Relaxed structures from a DFT study of these cases:
- C on Si's site with added F near the interface of nitrided SiO2 on the polar faces of 4H-SiC
- C on Si's site near the interface of nitrided SiO2 on the polar faces of 4H-SiC

They can include metastable forms and reference structures, such as a clean host or a free molecule. Learned potentials proposed many of the starting structures, and made any amorphous part.

A periodic cell (C84FH3N13O62Si121, charge +1), relaxed in r2SCAN:
284
Lattice="11.0972 0 0 -0.4268 11.089 0 -0.4669 -0.38 26.8402" pbc="T T T"
C 7.985 0.693 0.536
C 2.022 2.049 0.712
C 3.279 7.279 0.695
C 0.204 7.939 0.686
C 10.126 2.93 0.798
C 6.336 6.507 0.753
N 5.001 1.369 0.922
C 1.212 5.048 0.867
N 8.37 8.777 0.886
N 5.401 9.558 0.865
N 2.445 10.241 0.943
N 10.539 10.961 0.898
N 7.09 3.599 0.972
N 4.189 4.275 0.973
N 9.246 5.814 1.008
Si 7.1 10 1.245
Si 9.725 1.126 1.303
Si 6.678 1.893 1.343
Si 5.022 7.844 1.273
Si 1.988 8.542 1.33
Si 10.042 9.28 1.291
Si 1.572 0.316 1.356
Si 3.752 2.579 1.356
Si 0.76 3.322 1.423
Si 8.772 4.126 1.427
Si 5.837 4.768 1.432
Si 2.94 5.505 1.425
Si 8.045 7.067 1.398
Si 4.134 10.749 1.355
Si -0.162 6.24 1.463
C 1.572 0.369 3.25
C 9.678 1.125 3.213
C 6.704 1.847 3.24
C 4.988 7.764 3.196
C 1.987 8.488 3.23
C 10.12 9.23 3.209
C 7.124 10.02 3.182
C 4.136 10.725 3.248
C 3.707 2.582 3.258
C 0.74 3.324 3.294
C 8.826 4.078 3.299
C 5.85 4.818 3.302
C 2.877 5.553 3.296
C -0.124 6.277 3.318
C 7.975 7.047 3.277
Si 8.832 10.478 3.839
Si 6.271 0.131 3.871
Si 3.281 0.86 3.886
Si 0.294 1.595 3.881
Si 8.4 2.344 3.884
Si 5.42 3.079 3.893
Si 2.448 3.818 3.909
Si 10.542 4.551 3.919
Si 7.551 5.319 3.916
Si 4.578 6.053 3.898
Si 1.586 6.777 3.902
Si 9.685 7.529 3.899
Si 6.694 8.289 3.85
Si 3.705 8.997 3.856
Si 0.716 9.73 3.868
C 6.269 0.128 5.78
C 3.283 0.864 5.786
C 0.293 1.598 5.779
C 8.402 2.343 5.783
C 5.422 3.082 5.788
C 2.44 3.822 5.799
C 10.543 4.559 5.804
C 7.551 5.315 5.802
C 4.574 6.053 5.792
C 1.583 6.781 5.798
C 9.685 7.527 5.79
C 6.691 8.274 5.766
C 3.706 8.995 5.77
C 0.721 9.728 5.771
C 8.83 10.471 5.753
Si 1.575 0.362 6.391
Si 9.68 1.103 6.385
Si 6.697 1.85 6.409
Si 3.719 2.588 6.409
Si 0.729 3.324 6.405
Si 8.826 4.075 6.4
Si 5.844 4.812 6.411
Si 2.87 5.551 6.405
Si -0.132 6.294 6.404
Si 7.976 7.041 6.407
Si 4.99 7.775 6.402
Si 2.002 8.505 6.409
Si 10.112 9.249 6.401
Si 7.123 9.99 6.396
Si 4.134 10.72 6.403
C 1.575 0.357 8.28
C 9.677 1.101 8.27
C 6.692 1.854 8.309
C 3.719 2.59 8.3
C 0.728 3.327 8.297
C 8.819 4.083 8.28
C 5.839 4.808 8.306
C 2.871 5.546 8.294
C -0.135 6.301 8.29
C 7.981 7.039 8.307
C 4.992 7.769 8.302
C 2.002 8.504 8.318
C 10.115 9.253 8.303
C 7.12 9.987 8.298
C 4.129 10.719 8.31
Si -0.13 -0.107 8.918
Si 7.975 0.624 8.926
Si 4.985 1.354 8.943
Si 2.02 2.066 8.898
Si 10.083 2.833 8.864
Si 7.123 3.583 8.93
Si 4.138 4.312 8.946
Si 1.156 5.084 8.891
Si 9.267 5.798 8.927
Si 6.275 6.531 8.924
Si 3.287 7.266 8.926
Si 0.289 8.015 8.943
Si 8.408 8.768 8.932
Si 5.413 9.491 8.934
Si 2.421 10.23 8.948
C 10.07 2.838 10.72
C -0.138 -0.086 10.819
C 7.966 0.633 10.829
C 2.016 2.047 10.774
C 7.129 3.589 10.831
C 1.158 5.1 10.763
C 9.278 5.801 10.84
C 6.289 6.525 10.817
C 3.3 7.238 10.84
C 8.415 8.784 10.835
C 5.399 9.479 10.841
C 4.971 1.35 10.853
C 4.138 4.306 10.869
C 0.284 8.02 10.87
C 2.405 10.226 10.88
Si 0.711 3.328 11.168
Si 9.68 1.151 11.433
Si 6.679 1.868 11.446
Si 8.854 4.067 11.441
Si 7.998 7.05 11.423
Si 5.007 7.731 11.449
Si 7.105 10 11.444
Si 1.534 0.368 11.527
Si 3.672 2.576 11.482
Si 5.86 4.811 11.477
Si 2.84 5.523 11.489
Si -0.116 6.281 11.503
Si 1.998 8.487 11.457
Si 10.126 9.307 11.465
Si 4.118 10.71 11.484
C 0.7 3.338 12.897
C 9.67 1.199 13.339
C 6.65 1.886 13.317
C 8.03 7.081 13.284
C 5.034 7.662 13.334
C 2.239 8.253 13.294
C 7.067 10.016 13.331
C 3.622 2.558 13.4
C 8.884 4.066 13.366
C 5.904 4.815 13.397
C 2.836 5.49 13.435
C 10.151 9.422 13.368
C 4.095 10.691 13.403
C -0.116 6.285 13.486
C 1.411 0.322 13.552
Si 0.282 1.869 13.934
Si 8.361 2.383 13.944
Si 2.165 3.718 13.928
Si -0.402 4.408 13.93
Si 7.669 5.355 13.935
Si 8.731 10.594 13.945
Si 6.219 0.173 13.971
Si 5.381 3.112 14.009
Si 9.702 7.663 13.963
Si 6.726 8.265 13.957
Si 3.819 8.931 13.975
Si 3.218 0.809 14.093
Si 4.569 5.949 14.056
Si 1.58 6.742 14.156
C 0.108 10.224 14.223
C 0.676 3.325 15.232
H 6.693 8.24 15.434
O 7.974 5.501 15.545
N 0.002 10.159 15.494
O 8.346 2.211 15.582
N 9.439 7.888 15.646
O 3.951 8.59 15.571
O 8.447 10.746 15.573
N 6.255 0.426 15.705
O 3.596 0.975 15.686
O 4.541 5.686 15.697
N 5.343 3.115 15.762
N 1.728 6.934 15.899
Si 7.867 0.781 16.225
Si 5.025 1.48 16.321
H 0.657 3.31 16.32
Si 8.957 6.439 16.43
Si 2.699 8.259 16.531
Si 10.3 9.06 16.592
F 2.049 9.698 16.554
O 10.388 5.681 16.706
Si 5.002 4.511 16.755
Si 0.596 6.545 17.189
O 0.167 8.088 17.531
O 6.113 5.223 17.708
O 8.187 6.862 17.75
O 7.878 0.894 17.797
O 4.955 1.543 17.935
O 3.914 3.939 17.853
O 9.525 9.734 17.854
O 3.035 7.977 18.065
Si 6.859 6.394 18.54
O 1.085 5.882 18.593
O 0.392 0.51 18.721
O 5.942 7.715 18.745
Si 4.013 2.591 18.776
O 2.565 1.907 18.924
O 2.2 10.293 19.221
Si 9.994 10.481 19.216
Si 7.649 0.465 19.334
O 6.117 10.361 19.424
Si 1.826 0.596 19.472
Si 2.64 8.755 19.452
O 9.089 -0.011 19.853
O 7.445 5.828 19.923
Si 5.622 8.859 19.852
Si 0.668 6.454 20.084
O 7.384 1.831 20.15
O 4.615 2.842 20.239
O 10.127 6.318 20.151
O 1.481 7.877 20.177
O 4.05 8.837 20.233
O -0.412 9.766 20.539
Si 8.796 5.59 20.782
O 8.931 3.965 20.919
O 1.526 0.723 21.072
O 6.396 8.414 21.19
Si 7.914 2.775 21.373
O 1.173 5.651 21.396
Si 5.128 2.64 21.76
Si 0.225 10.632 21.789
O 6.535 3.431 21.941
O 5.45 1.096 22.15
O 8.545 6.236 22.227
O 7.652 10.445 22.174
O 8.651 1.88 22.508
Si 6.678 9.223 22.549
O 10.572 0.125 22.711
O 3.97 3.119 22.763
O 1.234 9.861 22.8
Si 9.017 0.376 22.992
Si 1.283 5.775 23.006
O 5.33 9.814 23.203
O 2.343 6.911 23.447
Si 5.282 0.232 23.509
Si 7.719 6.651 23.531
O 1.814 4.364 23.555
O 7.366 8.217 23.569
O 6.378 5.753 23.658
O -0.114 6.128 23.729
O 3.717 0.198 23.832
Si 3.174 3.664 24.046
Si 2.027 10.342 24.141
O 8.674 0.05 24.562
O 4.575 7.331 24.723
O 6.149 0.841 24.762
O 4.188 4.691 24.778
Si 5.283 5.874 24.831
O 8.623 6.493 24.839
Si 2.976 7.52 24.796
O 2.555 9.053 24.936
O 1.508 0.127 25.11
O 2.646 2.531 25.075
Si 10.124 6.038 25.099
O -0.063 2.142 25.205
O 8.255 2.381 25.354
Si 7.61 0.865 25.496
O 10.002 4.457 25.467
Si 1.419 1.643 25.672
Si 9.731 2.903 25.818
O 2.507 6.691 26.122
O -0.29 7.139 26.118
O 6.126 5.852 26.205
H 0.79 4.674 26.617

A periodic cell (C84FH3N13O62Si121, charge +1), relaxed in r2SCAN:
284
Lattice="11.0972 0 0 -0.4268 11.089 0 -0.4669 -0.38 26.8402" pbc="T T T"
C 7.99 0.707 0.549
C 2.033 2.065 0.716
C 3.292 7.293 0.695
C 0.213 7.956 0.691
C 10.134 2.945 0.799
C 6.345 6.521 0.757
N 5.012 1.384 0.928
C 1.22 5.064 0.866
N 8.38 8.794 0.891
N 5.411 9.573 0.87
N 2.457 10.257 0.945
N 10.55 10.978 0.901
N 7.101 3.614 0.975
N 4.199 4.291 0.976
N 9.256 5.831 1.01
Si 9.734 1.142 1.309
Si 5.033 7.859 1.28
Si 2 8.558 1.331
Si 10.052 9.296 1.296
Si 7.109 10.014 1.256
Si 1.583 0.331 1.361
Si 6.687 1.908 1.353
Si 3.764 2.595 1.362
Si 0.769 3.338 1.425
Si 8.783 4.142 1.431
Si 5.848 4.783 1.437
Si 2.95 5.521 1.427
Si 8.054 7.083 1.403
Si 4.146 10.765 1.363
Si -0.152 6.257 1.467
C 9.691 1.14 3.217
C 6.717 1.863 3.248
C 5.001 7.781 3.201
C 2 8.505 3.231
C 10.132 9.247 3.214
C 7.136 10.036 3.19
C 1.585 0.385 3.254
C 3.72 2.598 3.263
C 0.753 3.34 3.295
C 8.838 4.095 3.301
C 5.863 4.835 3.306
C 2.89 5.571 3.297
C -0.113 6.295 3.32
C 7.986 7.065 3.281
C 4.15 10.741 3.254
Si 8.844 10.494 3.846
Si 6.284 0.147 3.88
Si 3.295 0.876 3.892
Si 0.307 1.611 3.884
Si 8.415 2.36 3.889
Si 5.434 3.096 3.898
Si 2.461 3.836 3.911
Si 10.554 4.568 3.919
Si 7.565 5.337 3.92
Si 4.591 6.071 3.903
Si 1.598 6.795 3.904
Si 9.696 7.547 3.903
Si 6.706 8.305 3.86
Si 3.718 9.014 3.862
Si 0.729 9.746 3.872
C 6.285 0.144 5.789
C 3.299 0.881 5.792
C 0.309 1.614 5.782
C 8.422 2.357 5.788
C 5.443 3.101 5.791
C 2.457 3.844 5.799
C 10.557 4.576 5.801
C 7.568 5.334 5.805
C 4.59 6.074 5.794
C 1.595 6.801 5.798
C 9.695 7.547 5.793
C 6.703 8.291 5.776
C 3.719 9.013 5.776
C 0.735 9.745 5.776
C 8.844 10.488 5.758
Si 1.59 0.378 6.398
Si 9.7 1.116 6.392
Si 6.717 1.867 6.414
Si 3.738 2.609 6.405
Si 0.745 3.344 6.401
Si 8.842 4.091 6.402
Si 5.863 4.834 6.414
Si 2.886 5.576 6.406
Si -0.122 6.313 6.399
Si 7.987 7.06 6.416
Si 5.002 7.795 6.416
Si 2.016 8.523 6.414
Si 10.125 9.266 6.405
Si 7.139 10.005 6.409
Si 4.15 10.736 6.412
C 1.595 0.375 8.29
C 9.703 1.11 8.28
C 6.718 1.869 8.312
C 3.746 2.615 8.289
C 0.746 3.349 8.288
C 8.838 4.095 8.281
C 5.861 4.834 8.307
C 2.889 5.582 8.29
C -0.129 6.319 8.28
C 7.991 7.058 8.32
C 4.999 7.793 8.319
C 2.012 8.524 8.321
C 10.13 9.268 8.308
C 7.143 10.002 8.316
C 4.15 10.735 8.321
Si -0.106 -0.103 8.935
Si 8 0.638 8.938
Si 5.009 1.376 8.937
Si 2.047 2.096 8.879
Si 10.104 2.845 8.863
Si 7.14 3.602 8.93
Si 4.156 4.344 8.929
Si 1.174 5.113 8.87
Si 9.274 5.812 8.925
Si 6.278 6.561 8.939
Si 0.3 8.028 8.936
Si 3.291 7.3 8.957
Si 8.432 8.782 8.952
Si 5.436 9.508 8.954
Si 2.44 10.242 8.956
C 2.061 2.098 10.748
C 10.1 2.839 10.719
C 1.177 5.134 10.729
C 8.009 0.642 10.846
C 5.004 1.377 10.841
C 7.144 3.606 10.831
C 4.159 4.357 10.835
C 9.274 5.803 10.836
C 6.275 6.565 10.84
C 0.286 8.01 10.849
C -0.094 -0.105 10.861
C 3.273 7.304 10.886
C 8.45 8.786 10.872
C 5.437 9.502 10.867
C 2.429 10.234 10.889
Si 0.742 3.366 11.126
Si 9.731 1.145 11.444
Si 6.716 1.881 11.444
Si 3.731 2.636 11.442
Si 8.872 4.064 11.434
Si 7.989 7.05 11.435
Si 1.602 0.421 11.473
Si 5.872 4.84 11.464
Si 2.855 5.562 11.466
Si -0.12 6.275 11.473
Si 4.987 7.776 11.498
Si 1.95 8.508 11.506
Si 10.173 9.262 11.508
Si 7.154 10.009 11.477
Si 4.153 10.736 11.471
C 0.741 3.456 12.845
C 6.707 1.885 13.319
C 3.756 2.706 13.346
C 7.966 7.046 13.303
C 1.693 0.785 13.402
C 9.792 1.168 13.357
C 8.903 4.044 13.361
C 5.91 4.859 13.378
C 2.849 5.525 13.401
C 4.927 7.761 13.422
C 7.192 10.008 13.374
C 4.141 10.724 13.376
C -0.155 6.244 13.451
C 1.802 8.477 13.457
C 10.289 9.202 13.493
Si 0.361 2.009 13.856
Si 8.432 2.347 13.939
Si 2.236 3.783 13.868
Si -0.388 4.426 13.895
Si 7.642 5.313 13.921
Si 6.298 0.157 13.967
Si 3.444 1.02 13.978
Si 5.468 3.167 13.992
Si 9.623 7.497 13.977
Si 6.685 8.277 13.989
Si 3.619 9.011 13.969
Si 8.921 10.541 14.02
Si 4.562 5.985 14.056
Si 1.546 6.621 14.104
C 0.567 9.021 14.189
F 1.289 -0.158 14.441
C 0.761 3.377 15.175
H 6.682 8.249 15.469
O 3.672 1.024 15.609
O 8.424 2.185 15.578
O 7.866 5.376 15.55
O 3.459 8.87 15.589
N 0.631 8.961 15.556
O 8.601 10.737 15.635
N 6.33 0.414 15.705
O 4.559 5.687 15.695
N 9.372 7.669 15.68
N 5.415 3.124 15.753
N 1.664 6.579 15.89
Si 7.951 0.758 16.22
Si 5.093 1.488 16.3
H 0.751 3.312 16.262
Si 2.145 8.217 16.266
Si 8.91 6.206 16.459
Si 5.002 4.497 16.741
O 10.295 5.336 16.689
Si 10.386 8.614 16.675
Si 0.567 6.104 17.191
O -0.018 7.553 17.678
O 7.918 0.883 17.794
O 3.883 3.912 17.806
O 6.083 5.158 17.759
O 8.207 6.685 17.8
O 2.454 8.404 17.798
O 9.933 9.691 17.768
O 4.911 1.523 17.909
O 1.114 5.564 18.631
Si 6.84 6.325 18.579
Si 3.977 2.58 18.749
O 5.943 7.668 18.694
O 0.216 0.682 18.881
O 2.496 1.965 18.947
Si 10.017 10.434 19.213
Si 7.603 0.323 19.273
Si 2.393 8.834 19.346
O 5.954 10.337 19.286
O 2.002 10.401 19.334
Si 1.687 0.74 19.579
Si 5.483 8.835 19.729
O 8.516 10.636 19.689
O 3.886 8.746 19.933
O 7.389 5.806 19.997
Si 0.642 6.325 20.04
O 10.104 6.181 20.113
O 1.369 7.798 20.064
O 7.455 1.647 20.172
O 4.605 2.792 20.212
O -0.384 9.801 20.568
O 8.909 3.853 20.836
Si 8.779 5.481 20.773
O 6.157 8.475 21.14
O 1.427 0.848 21.184
Si 7.917 2.671 21.35
O 1.168 5.631 21.405
Si 5.111 2.6 21.737
Si 0.206 10.662 21.843
O 6.54 3.357 21.878
O 7.596 10.422 22.14
O 5.419 1.058 22.153
O 8.59 6.07 22.252
O 8.651 1.829 22.525
Si 6.597 9.207 22.497
O 3.976 3.121 22.744
O 10.517 0.034 22.777
O 1.258 9.89 22.803
Si 8.961 0.313 23.012
Si 1.286 5.773 23.011
O 5.328 9.812 23.284
O 2.347 6.913 23.439
O 7.35 8.142 23.399
Si 5.275 0.238 23.546
Si 7.732 6.59 23.499
O 1.825 4.365 23.561
O 6.398 5.69 23.671
O -0.102 6.132 23.743
O 3.713 0.213 23.874
Si 3.183 3.655 24.04
Si 2.03 10.347 24.165
O 8.6 -0.011 24.571
O 4.59 7.311 24.685
O 6.132 0.887 24.781
O 4.2 4.672 24.781
Si 5.295 5.855 24.83
O 8.631 6.549 24.822
Si 2.992 7.515 24.787
O 2.567 9.047 24.936
O 1.498 0.125 25.127
O 2.656 2.521 25.066
Si 10.12 6.056 25.103
O -0.049 2.162 25.207
O 8.277 2.358 25.347
Si 7.595 0.865 25.515
O 9.975 4.472 25.462
Si 1.426 1.649 25.679
Si 9.737 2.912 25.819
O 2.534 6.694 26.12
O -0.285 7.149 26.123
O 6.13 5.864 26.209
H 0.798 4.691 26.616

A periodic cell (C84FH3N13O62Si121, charge +2, net moment 1 μB), relaxed in r2SCAN:
284
Lattice="11.0972 0 0 -0.4268 11.089 0 -0.4669 -0.38 26.8402" pbc="T T T"
C 7.989 0.709 0.549
C 2.033 2.069 0.714
C 3.293 7.297 0.699
C 0.214 7.958 0.696
C 10.135 2.948 0.8
C 6.349 6.522 0.761
N 5.013 1.388 0.929
C 1.222 5.068 0.868
N 8.384 8.794 0.893
N 5.414 9.574 0.871
N 2.458 10.259 0.946
N 10.55 10.979 0.903
N 7.104 3.618 0.98
N 4.203 4.295 0.98
N 9.26 5.833 1.016
Si 9.735 1.144 1.304
Si 5.036 7.86 1.277
Si 2.001 8.56 1.331
Si 10.054 9.298 1.296
Si 7.112 10.015 1.251
Si 1.584 0.334 1.355
Si 6.689 1.913 1.35
Si 3.765 2.599 1.357
Si 0.771 3.341 1.423
Si 8.786 4.145 1.432
Si 5.851 4.786 1.44
Si 2.953 5.524 1.426
Si 8.058 7.084 1.404
Si 4.148 10.767 1.356
Si -0.149 6.258 1.469
C 9.694 1.143 3.217
C 6.721 1.867 3.247
C 5.005 7.779 3.202
C 2.002 8.506 3.234
C 10.136 9.247 3.218
C 7.142 10.035 3.188
C 4.154 10.743 3.25
C 1.588 0.39 3.252
C 3.722 2.603 3.263
C 0.756 3.345 3.298
C 8.843 4.097 3.307
C 5.867 4.837 3.314
C 2.892 5.572 3.301
C -0.109 6.295 3.325
C 7.991 7.064 3.288
Si 8.85 10.497 3.841
Si 6.292 0.149 3.865
Si 3.298 0.881 3.881
Si 0.309 1.616 3.879
Si 8.42 2.362 3.886
Si 5.436 3.097 3.896
Si 2.463 3.839 3.913
Si 10.558 4.57 3.923
Si 7.57 5.335 3.924
Si 4.591 6.07 3.906
Si 1.601 6.793 3.904
Si 9.702 7.545 3.905
Si 6.71 8.304 3.856
Si 3.723 9.014 3.852
Si 0.733 9.751 3.866
C 6.301 0.147 5.77
C 3.306 0.886 5.783
C 0.312 1.623 5.781
C 8.429 2.361 5.79
C 5.443 3.101 5.795
C 2.458 3.847 5.812
C 10.562 4.578 5.815
C 7.575 5.328 5.818
C 4.587 6.069 5.808
C 1.598 6.797 5.804
C 9.705 7.54 5.804
C 6.707 8.287 5.776
C 3.726 9.013 5.766
C 0.741 9.752 5.773
C 8.854 10.492 5.76
Si 1.597 0.391 6.381
Si 9.707 1.125 6.392
Si 6.724 1.868 6.399
Si 3.738 2.609 6.405
Si 0.746 3.347 6.408
Si 8.853 4.086 6.414
Si 5.865 4.83 6.414
Si 2.88 5.575 6.426
Si -0.11 6.307 6.416
Si 7.993 7.057 6.414
Si 5.002 7.792 6.407
Si 2.021 8.523 6.393
Si 10.133 9.266 6.394
Si 7.148 10.005 6.389
Si 4.169 10.742 6.375
C 1.605 0.397 8.277
C 9.714 1.12 8.296
C 6.729 1.873 8.299
C 3.742 2.618 8.303
C 0.747 3.349 8.309
C 8.858 4.086 8.312
C 5.865 4.83 8.313
C 2.875 5.579 8.34
C -0.11 6.307 8.322
C 7.994 7.052 8.323
C 4.995 7.787 8.316
C 2.016 8.531 8.293
C 10.137 9.263 8.297
C 7.154 9.997 8.296
C 4.182 10.745 8.269
Si -0.094 -0.11 8.906
Si 8.003 0.631 8.913
Si 5.023 1.381 8.907
Si 2.037 2.119 8.898
Si 10.137 2.844 8.911
Si 7.15 3.599 8.925
Si 4.162 4.345 8.938
Si 1.166 5.072 8.94
Si 9.278 5.812 8.933
Si 6.278 6.558 8.933
Si 0.313 8.037 8.925
Si 8.437 8.778 8.934
Si 5.445 9.505 8.916
Si 2.477 10.258 8.863
Si 3.279 7.318 8.957
C 2.506 10.279 10.725
C -0.064 -0.117 10.819
C 8.005 0.622 10.815
C 5.031 1.389 10.815
C 2.05 2.126 10.805
C 10.144 2.826 10.82
C 7.159 3.604 10.834
C 9.281 5.805 10.849
C 6.265 6.56 10.838
C 5.446 9.491 10.824
C 4.16 4.359 10.853
C 1.16 5.063 10.87
C 3.233 7.35 10.913
C 0.297 8.031 10.852
C 8.449 8.777 10.858
Si 1.676 0.383 11.35
Si 9.721 1.084 11.406
Si 6.74 1.874 11.429
Si 3.754 2.619 11.43
Si 0.751 3.312 11.403
Si 8.876 4.062 11.43
Si 7.981 7.045 11.429
Si 7.142 9.987 11.443
Si 4.196 10.745 11.407
Si 5.878 4.834 11.463
Si 2.863 5.59 11.47
Si -0.114 6.305 11.467
Si 4.972 7.779 11.48
Si 1.929 8.678 11.461
Si 10.159 9.272 11.489
C 1.842 0.116 13.223
C 9.738 1 13.288
C 6.761 1.867 13.305
C 0.786 3.019 13.318
C 7.946 7.024 13.3
C 1.681 9.504 13.31
C 7.133 9.949 13.338
C 4.241 10.734 13.31
C 3.785 2.582 13.354
C 8.903 4.005 13.373
C 5.902 4.826 13.383
C 2.872 5.492 13.368
C -0.147 6.244 13.403
C 4.865 7.757 13.395
C 10.216 9.22 13.485
Si 0.399 1.208 13.826
Si 2.465 3.766 13.839
Si 6.323 0.149 13.942
Si 3.43 0.85 13.94
Si 8.482 2.275 13.927
Si 10.617 4.482 13.862
Si 7.627 5.294 13.931
Si 3.571 9.111 13.897
Si 5.506 3.109 14.004
Si 9.605 7.501 13.972
Si 6.626 8.249 13.976
Si 8.797 10.44 13.992
Si 4.565 5.982 14.051
Si 1.532 6.463 14.215
C 0.479 9.24 14.173
C 0.903 3.771 14.84
F 0.429 1.081 15.424
H 6.64 8.224 15.455
O 3.398 8.83 15.492
N 0.591 9.105 15.521
O 3.65 0.937 15.574
O 8.473 2.118 15.559
O 7.877 5.356 15.55
O 8.525 10.651 15.607
N 6.314 0.399 15.681
H 0.701 3.082 15.653
O 4.536 5.658 15.681
N 9.386 7.653 15.669
N 5.394 3.086 15.753
N 1.618 6.6 15.952
Si 7.934 0.713 16.219
Si 2.08 8.276 16.225
Si 5.055 1.442 16.29
Si 8.91 6.198 16.466
Si 4.998 4.477 16.743
O 10.295 5.321 16.695
Si 10.352 8.65 16.668
Si 0.529 6.123 17.249
O 6.086 5.159 17.735
O -0.056 7.586 17.671
O 2.374 8.553 17.743
O 7.897 0.86 17.785
O 3.882 3.898 17.802
O 8.204 6.687 17.793
O 9.891 9.719 17.756
O 4.853 1.486 17.891
Si 6.837 6.321 18.578
O 1.087 5.583 18.668
O 5.954 7.67 18.682
Si 3.962 2.568 18.756
O 0.215 0.685 18.871
O 2.469 2 18.972
Si 10.007 10.45 19.215
Si 7.591 0.325 19.282
Si 2.374 8.879 19.326
O 5.947 10.337 19.288
O 2.025 10.45 19.405
Si 1.666 0.77 19.608
Si 5.474 8.831 19.718
O 8.511 10.653 19.699
O 3.875 8.721 19.863
O 7.386 5.797 19.989
O 1.358 7.826 20.033
O 10.09 6.208 20.127
Si 0.627 6.358 20.074
O 7.449 1.665 20.155
O 4.621 2.778 20.201
O -0.386 9.807 20.557
O 8.912 3.86 20.84
Si 8.772 5.486 20.784
O 6.115 8.47 21.142
O 1.369 0.882 21.204
Si 7.916 2.676 21.347
O 1.165 5.669 21.425
Si 5.113 2.605 21.738
Si 0.187 10.664 21.849
O 6.54 3.365 21.874
O 7.558 10.424 22.129
O 5.421 1.065 22.158
O 8.575 6.077 22.257
O 8.647 1.821 22.512
Si 6.566 9.206 22.497
O 3.97 3.134 22.733
O 10.487 -0.005 22.784
O 1.254 9.899 22.796
Si 8.935 0.301 23.005
Si 1.284 5.788 23.033
O 5.302 9.814 23.29
O 7.33 8.147 23.396
Si 7.72 6.598 23.506
O 2.35 6.924 23.453
Si 5.263 0.245 23.55
O 1.821 4.373 23.563
O 6.391 5.692 23.677
O -0.107 6.144 23.754
O 3.699 0.233 23.865
Si 3.18 3.661 24.036
Si 2.025 10.357 24.161
O 8.574 -0.019 24.564
O 4.594 7.317 24.708
O 6.116 0.892 24.789
O 4.194 4.675 24.784
Si 5.291 5.855 24.839
O 8.623 6.564 24.827
Si 2.997 7.53 24.797
O 2.573 9.064 24.935
O 1.49 0.129 25.126
O 2.655 2.525 25.062
Si 10.11 6.063 25.11
O -0.051 2.171 25.206
O 8.275 2.356 25.346
Si 7.585 0.866 25.512
O 9.963 4.478 25.466
Si 1.423 1.655 25.674
Si 9.733 2.916 25.816
O 2.526 6.707 26.126
O -0.29 7.151 26.132
O 6.131 5.853 26.215
H 0.798 4.696 26.617
